Formula; Symmetry; System; expt.; Functional; Remark; Result
tetragonal Y₃PdAg₂; P4/mmm, No. 123; -; -; BEEF-vdW; -; volume per atom 24 A^3/atom
orthorhombic RuCoAl; Cmcm, No. 63; -1.6% biaxial strain in the (001) plane; -; PET-OMat-S (machine-learned potential); -; volume per atom 13 A^3/atom
hexagonal CsKPdGe₂; P-6m2, No. 187; -; -; PBEsol; -; theoretical band gap 0.4 eV
tetragonal Ta₂V₂GeSi; P4mm, No. 99; -; -; optPBE-vdW; -; volume per atom 15 A^3/atom
monoclinic AgAuGa₂Se₄; P2/m, No. 10; -; -; PBEsol; -; "average high-frequency dielectric constant 5.597; n_avg (long-wavelength limit, mean over directions) 2.366"
CuSiP2; I-42d; -; -; LDA; -; lowest ω_opt(Γ) (< 0 if imaginary) 99.54 cm^-1
tetragonal Al₂SSe₂; I4₁md, No. 109; -; -; LDA; -; effective mass of electrons 0.36 m₀
monoclinic RbKPdBrCl₃; Pm, No. 6; -; -; PET-MAD-S 1.6 (machine-learned potential); -; incompressibility 14 GPa
trigonal YScInN₃; P3m1, No. 156; -; -; LDA; -; theoretical E_g^dir 1.957 eV
CTe; P213; -; -; r2SCAN+rVV10; -; volume per atom 19 A^3/atom
trigonal Cs₂ZrCl₆ (cesium zirconium chloride); P-3m1, No. 164; +1.5% uniaxial strain along [1-100]; -; PET-OMAD-S (machine-learned potential); without LO-TO splitting; highest-frequency Γ mode without LO–TO splitting 313 cm^-1
FeCoNi2; P4/mmm; +2% biaxial strain in the (001) plane; -; MEAM (force field); -; "E_strain 7.897 meV atom⁻¹; average in-plane stress (σ_xx + σ_yy)/2 (tensile > 0) 5.437 GPa"
wurtzite zinc oxide; -; +1.5% shear strain between [0001] and [11-20]; unstrained ZnO (P63mc): band gap 3.2 eV (bulk); DD-PBE0; -; theoretical E_g^dir 2.408 eV
HfNi2P2; I4/mmm; -; -; HSE06; -; "mean density of states in a window of roughly ±0.2 eV centred on E_F 0.170 states/eV per atom; Hill-averaged shear modulus G_H 73.75 GPa; E_VRH 197.5 GPa; elastic modulus C11 316.6 GPa; elastic modulus C12 98.75 GPa; elastic modulus C13 177.2 GPa"
hexagonal V₂Pt₃Ir₃; P-6m2, No. 187; -; -; AM05; -; mean density of states in a window of roughly ±0.2 eV centred on E_F 0.806 states/eV per atom
rhombohedral SrLa₂HfO₆; R3, No. 146; -; -; rMGGAC; -; hole effective mass (harmonic mean over directions) 2.164 m₀